We ran HISS on La on Hf's site near the interface of monoclinic HfO2(001) on amorphous SiO2 (m-HfO2, 0.9 Å from interface 2, 7×O coordination) (remark: one site in one model; shallow levels aren't counted) and found that its thermodynamically stable charge state at EF = E_VBM of monoclinic HfO2 is 1 e and its stable charge state at EF = E_CBM of monoclinic HfO2 is -1 e.